Calculated properties

Task: estimate the SevenNet-l3i5 (machine-learned potential) result for MgYPdAg (space group F-43m).
Answer: volume per atom 20.4 Å³ per atom